DFT results

At the harmonic transition-state theory on optB88-vdW//rev-vdW-DF2 level, the reaction Ir(C2H4)2(acac)* → Ir(C2H4)(acac)* + C2H4* on Ir(111) precovered with 23.0 B per nm² (1.61 nm² cell, acac: acetylacetonate) (remark: the same calculation in rev-vdW-DF2 missed its lab check on clean surfaces' barriers; the layer has a lower arrangement that the search missed; the search may have missed a lower arrangement of the layer; DFT didn't follow the whole path; may be too fast, as any rise to the separated fragments isn't counted) shows a log10 of the forward rate coefficient in s⁻¹ at 200 °C of 2.3, a log10 of the forward rate coefficient in s⁻¹ at 300 °C of 3.9, a log10 of the forward rate coefficient in s⁻¹ at 400 °C of 5.1 and a log10 of the probability of reaction per surface impingement from the gas at 300 °C of 0.0.
At the r2SCAN level, cubic Ru [Fm-3m] (in biaxial tension in (100), equal strains in the plane, free along its normal) (remark: not checked against measurements; run without spin, though a magnetic state lies lower at the highest stress; approximate; only a few wavevectors were tested) shows a Cauchy stress at the first lattice instability (soft-phonon type) of 22.9 GPa and an in-plane equibiaxial strain ΔL/L0 at which the lattice first becomes unstable of 5.3 %.
At the r2SCAN level, the Si vacancy near the interface of an Al₂O₃ layer on 4H-SiC(0001) (0.8 Å into the 4H-SiC from interface 1, the Si face, (0001), of 4H-SiC against Al2O3, at a site bonded to 3 C + 1 O) (remark: one site in one model; a metastable level in HSE06; the defect moves or rebonds away from this site; includes a wider rearrangement of the stack; not converged with the cell's size; the same calculation in HSE06 missed its lab check) shows an ε(-2/-3) − E_VBM, 4H-SiC of 0.48 eV.
According to r²SCAN+rVV10//rev-vdW-DF2, CH₃CH₂CH₂CH₃ adsorbed on the Al-terminated Ni₂Al₃(10-11) surface (remark: the same calculation in rev-vdW-DF2 missed its lab check) has an adsorption energy E_ads (negative = bound) of -0.39 eV and a ΔE_form (ref. CH₄(g) and H₂(g)) of 1.83 eV.